DFT results

DFT (r2SCAN) gives SnZr₂O₆ (P3̄1m, no. 162) a formation energy of -2.9 eV atom⁻¹.
r2SCAN+rVV10 gives SbTeS₃ (P2₁/m, no. 11) a formation energy of -0.1 eV atom⁻¹.
DFT (r2SCAN) predicts that Ba2NF (R-3m) has a formation energy of -1.9 eV atom⁻¹.
hybrid DFT (HSE06) gives InCa₃N₃ (P6₃/m, no. 176) a formation energy of -0.5 eV atom⁻¹.
DFT (r2SCAN) predicts that Ta₈BaO₁₄ (Pbam, no. 55) has a formation energy of -2.8 eV atom⁻¹.
r2SCAN+rVV10 gives SrPd (Pm-3m) a formation energy of -0.5 eV atom⁻¹.
DFT (r2SCAN) predicts that ErNi5B2 (Immm) has a formation energy of -0.5 eV atom⁻¹.
DFT (r2SCAN) predicts that Li3FeF6 (R-3) has a formation energy of -2.9 eV atom⁻¹.
DFT (r2SCAN) gives Pd7ZnP2 (I4/mmm) a formation energy of -0.5 eV atom⁻¹.
hybrid DFT (HSE06) predicts that calcium tellurite (P2₁, no. 4) has a formation energy of -2.0 eV atom⁻¹. In experiments on CaTeO3 (phase not stated), the formation enthalpy is -1123 kJ/mol.
r2SCAN+rVV10 gives AlCu₂BSe₄ (I4̄, no. 82) a formation energy of -0.5 eV atom⁻¹.
DFT (r2SCAN) predicts that Pt₂UCaGe₂ (Imm2, no. 44) has a formation energy of -0.9 eV atom⁻¹.
DFT (r2SCAN) gives orthorhombic praseodymium gallate a formation energy of -2.9 eV atom⁻¹.
hybrid DFT (HSE06) gives HgAgTlSe₃ (Cm, no. 8) a formation energy of -0.3 eV atom⁻¹.
DFT (r2SCAN) gives Pt₂SrB (P6₂22, no. 180) a formation energy of -0.8 eV atom⁻¹.
hybrid DFT (HSE06) gives Al₄Ca₃O₉ (Cmm2, no. 35) a formation energy of -3.1 eV atom⁻¹.